Simulation summary

| Formula | Symmetry | Theory | Bulk modulus K [GPa] |
|---|---|---|---|
| Mg3CTe | Pm-3m | r²SCAN+rVV10 | 74 |
| CaMg₃ScO₄N | #160 | DFT-r2SCAN | 155 |
| PbBiCrO₄ | #84 | DFT-r2SCAN | 73 |
| X1-Er₂SiO₅ | - | DFT-r2SCAN | 147 |
| Li₂LaPt₃ | #191 | DFT-r2SCAN | 116 |
| NdGeC₆ | #191 | r²SCAN+D4 | 133 |
| SrCaIr₄ | #164 | DFT-r2SCAN | 173 |
| NbPd | #62 | DFT-r2SCAN | 190 |